DFT results

| Formula | Symmetry | Method | Remark | Mixing energy relative to InN and GaN in the F-43m structure [meV/atom] |
|---|---|---|---|---|
| cubic In3GaN4 | #215 | PBE0 | doubtful: it includes the strain energy of another functional's geometry | 33.69 |